Task: estimate the Meep, on r2SCAN result for Bi3Te2Se2 (space group No. 166).
Answer: wire grid polariser extinction ratio (ER) at 193 nm 1.5 dB and wire grid polariser transmission at 193 nm 14 %

Task: estimate the Meep, on r2SCAN with the gap of HSE06 result for delafossite CuGaO2.
Answer: wire grid polariser extinction ratio (ER) at 193 nm 17.3 dB and wire grid polariser transmission at 193 nm 26 %

Q: What does Meep, on r2SCAN with the gap of HSE06 give for BaPb(BO3)2 (space group No. 148)?
A: The wire grid polariser extinction ratio (ER) at 193 nm is 11.1 dB and the wire grid polariser transmission at 193 nm is 44 %.

Task: estimate the Meep, on r2SCAN with the gap of HSE06 result for Lu2(CN2)3 (space group No. 155).
Answer: wire grid polariser extinction ratio (ER) at 193 nm 26.0 dB and wire grid polariser transmission at 193 nm 33 %